{"compound": "C₈H₁₀Br₂Cl₄N₆O₂Pd", "space_group": "P1̄", "method": "r²SCAN+rVV10", "theoretical min. direct gap [eV]": 2.23}
{"compound": "Cs₂KFeC₆N₆", "space_group": "P2₁/c", "method": "HSE06", "theoretical min. direct gap [eV]": 3.15}
{"compound": "CrNpMoO6", "space_group": "P-31c", "method": "HSE06", "theoretical min. direct gap [eV]": 1.63}
{"compound": "PaTlBr₆", "space_group": "R3̄", "method": "HSE06", "theoretical min. direct gap [eV]": 3.04, "theoretical E_gap with SO coupling [eV]": 2.82, "theoretical lowest direct bandgap including spin-orbit interaction [eV]": 2.82}
{"compound": "YBaBr₅", "space_group": "C2/c", "method": "HSE06", "theoretical min. direct gap [eV]": 4.63, "theoretical E_gap with SO coupling [eV]": 4.55}
{"compound": "Fr2KTlCl6", "space_group": "Fm-3m", "method": "r²SCAN+rVV10", "theoretical min. direct gap [eV]": 2.91, "theoretical E_gap with SO coupling [eV]": 2.90, "theoretical lowest direct bandgap including spin-orbit interaction [eV]": 2.90}
{"compound": "CaFe₂O₁₀As₂", "space_group": "C2/m", "method": "HSE06", "theoretical min. direct gap [eV]": 2.11}
{"compound": "InBr₃", "space_group": "R3̄", "method": "HSE06", "theoretical min. direct gap [eV]": 3.85, "theoretical E_gap with SO coupling [eV]": 3.68, "theoretical lowest direct bandgap including spin-orbit interaction [eV]": 3.70}
{"compound": "C18H13Cl2N3OS", "space_group": "P-1", "method": "HSE06", "theoretical min. direct gap [eV]": 3.65, "theoretical E_gap with SO coupling [eV]": 3.65}
{"compound": "RhGaSr₃O₆", "space_group": "R3̄c", "method": "GW (G0W0 from r²SCAN)", "theoretical min. direct gap [eV]": 3.93, "QP weight at the VBM": 0.76, "QP renormalization factor Z_CBM": 0.83, "theoretical E_gap with SO coupling [eV]": 3.86, "theoretical lowest direct bandgap including spin-orbit interaction [eV]": 3.90}
{"compound": "Pu₂NiO₈", "space_group": "C2/m", "method": "HSE06", "theoretical min. direct gap [eV]": 2.48}
{"compound": "Np₂N₂Se", "space_group": "P3̄m1", "method": "HSE06", "theoretical min. direct gap [eV]": 1.72}
{"compound": "RbKTi₄P₆O₂₄", "space_group": "R3̄", "method": "HSE06", "theoretical min. direct gap [eV]": 4.51, "theoretical E_gap with SO coupling [eV]": 4.49}
{"compound": "FeNiNa₂F₇ weberite", "method": "r²SCAN+U", "theoretical min. direct gap [eV]": 2.63}
{"compound": "RbTmHgTe3", "space_group": "Cmcm", "method": "HSE06", "remark": "4f levels left out", "theoretical min. direct gap [eV]": 1.62, "theoretical E_gap with SO coupling [eV]": 1.40, "theoretical lowest direct bandgap including spin-orbit interaction [eV]": 1.40}
{"compound": "PuLaRb₂Se₄", "space_group": "P2/m", "method": "HSE06", "theoretical min. direct gap [eV]": 2.17}
{"compound": "GdI3", "space_group": "R-3", "method": "HSE06", "theoretical min. direct gap [eV]": 3.92, "theoretical E_gap with SO coupling [eV]": 3.17}
{"compound": "HgPbAg₂Br₆", "space_group": "R3", "method": "HSE06", "theoretical min. direct gap [eV]": 2.68, "theoretical E_gap with SO coupling [eV]": 2.26, "theoretical lowest direct bandgap including spin-orbit interaction [eV]": 2.54}
{"compound": "C7H9N3O2", "space_group": "P-1", "method": "r²SCAN+rVV10", "theoretical min. direct gap [eV]": 2.82}
{"compound": "Na3As-type Na₃Sb", "method": "HSE06", "theoretical min. direct gap [eV]": 1.04, "theoretical E_gap with SO coupling [eV]": 0.84, "theoretical lowest direct bandgap including spin-orbit interaction [eV]": 0.84, "expt.": "band gap 1.1 eV (hexagonal, n-type photocathode)"}
{"compound": "Bi2NiO6", "space_group": "P42/mnm", "method": "GW (G0W0 from HSE06)", "theoretical min. direct gap [eV]": 0.70, "QP weight at the VBM": 0.71, "QP renormalization factor Z_CBM": 0.76}
{"compound": "C₅H₆N₄OS", "space_group": "C2/c", "method": "r²SCAN+rVV10", "theoretical min. direct gap [eV]": 2.69}
{"compound": "Pb5Ge3O11", "space_group": "P3", "method": "HSE06", "theoretical min. direct gap [eV]": 3.59, "theoretical E_gap with SO coupling [eV]": 3.39, "theoretical lowest direct bandgap including spin-orbit interaction [eV]": 3.43, "expt.": "band gap 3.2 eV (single crystal, approximate)"}
{"compound": "CrCdO₃", "space_group": "P1̄", "method": "HSE06", "theoretical min. direct gap [eV]": 2.09}
{"compound": "KNbSi2O7", "space_group": "P4bm", "method": "HSE06", "theoretical min. direct gap [eV]": 5.31, "theoretical E_gap with SO coupling [eV]": 5.27}
{"compound": "C₁₈H₁₀N₄", "space_group": "C2/c", "method": "HSE06", "theoretical min. direct gap [eV]": 4.05, "theoretical E_gap with SO coupling [eV]": 3.91}
{"compound": "PbCs₂As₂S₆", "space_group": "P3̄m1", "method": "HSE06", "theoretical min. direct gap [eV]": 0.41, "theoretical E_gap with SO coupling [eV]": 0.43, "theoretical lowest direct bandgap including spin-orbit interaction [eV]": 0.43}
{"compound": "Zr₂Cs₃P₅S₁₈", "space_group": "Cc", "method": "r²SCAN+rVV10", "theoretical min. direct gap [eV]": 2.24}
{"compound": "CeNaCsS₃", "space_group": "P2₁/m", "method": "HSE06", "theoretical min. direct gap [eV]": 2.37, "theoretical E_gap with SO coupling [eV]": 2.16}
{"compound": "ThLi₂As₂", "space_group": "P3̄m1", "method": "HSE06", "theoretical min. direct gap [eV]": 1.84, "theoretical E_gap with SO coupling [eV]": 1.36, "theoretical lowest direct bandgap including spin-orbit interaction [eV]": 1.68}
{"compound": "Be₂YCsCl₈", "space_group": "R3̄", "method": "HSE06", "theoretical min. direct gap [eV]": 5.45, "theoretical E_gap with SO coupling [eV]": 5.32}
{"compound": "U₃Tl₃LiS₈", "space_group": "R3̄m", "method": "HSE06", "theoretical min. direct gap [eV]": 2.29}